First-principles data

At the r²SCAN level, the (110) CaMgAl3 surface [I-4m2, tetragonal] shows a surface energy of 1.00 J/m2.

At the r²SCAN level, bismuth tungsten oxide (Bi2WO6) [Aea2, orthorhombic] shows a density of 9.23 g/cm³, an energy above competing phases of -44 meV/atom and a cohesive energy of 5.13 eV/atom. In the lab, Bi2WO6 (Pca21) shows a density of 9.5 g/cm³.

According to HSE, Ba2InSe4 [P21/c, monoclinic] has a theoretical least direct gap of 2.01 eV and a theoretical band gap with spin-orbit coupling of 1.98 eV.

According to HSE06 (on a learned potential's structures, which DFT didn't relax again where its forces were small, with any size correction from that potential's own relaxations, and in HSE06's lattice), melilite-type Ba2CoSi2O7 (remark: here with no correction for the supercell's size) has a migration barrier for interstitial Cu along the easiest path, by HSE06 of 0.531 eV.

At the the study of a defect (r²SCAN, against HSE06's band edges) level, the cobalt interstitial in BeCN2 [I-4m2, tetragonal] shows a defect's formation energy in mid-gap, under the growth that favours it of 3.59 eV and an interstitial's formation energy in mid-gap, from its element of 3.59 eV.

According to G0W0@r²SCAN, Ca5Al2Si2N8 [Pbcn, orthorhombic] has a theoretical least direct gap by G0W0 with spin-orbit coupling of 4.73 eV and a theoretical excess of the least direct gap over the band gap by G0W0 with spin-orbit coupling of 0.00 eV.

According to r²SCAN+rVV10, NaMo3Se3 [P63/m, hexagonal] has a bulk modulus of 47 GPa.

At the r²SCAN level, Zr4CN [Imma] shows a density of 6.42 g/cm³, an energy above competing phases of 41 meV/atom, a cohesive energy of 6.88 eV/atom and a states at Fermi level of 0.41 per eV per atom.

At the r²SCAN level, the (310) surface of Sc6Te2Se [C2/m] shows a work function of 3.34 eV.

According to r²SCAN, the (100) surface of AgIrS2 [P21/m] has an ionization potential of 5.30 eV.

At the r²SCAN+rVV10 level, the (100) Eu3HgO surface [Pm-3m, cubic] shows a surface energy of 0.76 J/m2.

According to GGA-PBEsol, interstitial He in Ti5Si4 [P41212] has a binding energy of one added He atom of -2.57 eV, a volume that one added He atom takes up of 4.7 Å³ and a change of the cell's net moment with one He atom added of 0.00 μB.

According to r²SCAN, Sc4HfCo5 [P4/mmm, tetragonal] has a bulk modulus of 111 GPa.

At the G0W0@r²SCAN (with r²SCAN's spin-orbit coupling added) level, Ag2MgSiS4 [I-42m, tetragonal] shows a theoretical least direct gap by G0W0 with spin-orbit coupling of 3.01 eV and a theoretical excess of the least direct gap over the band gap by G0W0 with spin-orbit coupling of 0.03 eV.

At the r²SCAN level, interstitial Cl in Pd7SnP2 [I4/mmm] shows a change of the cell's net moment with one Cl atom added of 0.00 μB.

According to r²SCAN, a neutral S vacancy in Sc6GeS5 [C2/m] (S-rich) has a formation energy of 4.38 eV.